Calculated properties

SCAN run on Re3Mn3In2C2 (P-4m2), under biaxial strain of -3% in the (001) plane (remark: not the ground state) finished: electronic DOS in a window of about ±0.2 eV centered on the Fermi energy = 0.657 states/eV per atom, spin polarization near EF = -26.71 %, maximum local spin moment = 3.108 μB
BLYP run on Sr2RuSnO6 (I4/m), (100) biaxial strain, ε∥ = +1%, ε⊥ = 0 (remark: not the ground state) finished: electronic DOS in a window of about ±0.2 eV centered on the Fermi energy = 0.421 states/eV per atom, spin polarization near EF = -99.19 %, maximum local spin moment = 1.365 μB